formula & symmetry & system & functional & result \\
\hline
hexagonal TaSn2 & P6222, hexagonal & - & r2SCAN meta-GGA & bulk modulus B0 127 GPa \\
hexagonal Mg3As2I12 (10-11) & P622, hexagonal & - & r2SCAN meta-GGA & surface formation energy 0.1 J/m2 \\
cubic ScZr3Ru4 & Im-3m, cubic & - & r2SCAN meta-GGA & density 8.80 g cm⁻³; E_hull (compound itself excluded from the hull) -1 meV/atom; crystal binding energy relative to isolated atoms 6.52 eV per atom; density of states at the Fermi level 0.25 per eV per atom \\
orthorhombic ordered Ba0.5Sr0.5C2 & Cmmm, orthorhombic & - & r2SCAN meta-GGA & V/N 22 Å^3/atom \\
NaCl-type InTe & - & - & r2SCAN meta-GGA & net magnetization 0.0 μB/atom \\
MnFeGe2 & P21 & (001) surface & r2SCAN meta-GGA & surface formation energy 1.0 J/m2 \\
rhombohedral Sc2BiSe (10-14) & R-3m, rhombohedral & - & r2SCAN meta-GGA & vacuum work function 3.5 eV \\
BiAsSe2 & R-3m & - & GGA-PBEsol & G 14 GPa; Young's modulus (Y) 39 GPa \\
rhombohedral AlSe & R3m, rhombohedral & - & HSE06+D3 & calculated min. direct gap 3.06 eV; calculated Eg (with SOC) 1.68 eV; density 3.68 g cm⁻³; E_hull (compound itself excluded from the hull) 40 meV/atom \\
monoclinic Ge4Si5O18 (203) & C2, monoclinic & - & r2SCAN meta-GGA & IP 8.2 eV \\
Rb2CdGe & Cmcm & (100) surface & r2SCAN meta-GGA & surface formation energy 0.2 J/m2 \\
orthorhombic K2PdP2 & Cmcm, orthorhombic & - & HSE06 hybrid DFT & calculated min. direct gap 1.88 eV \\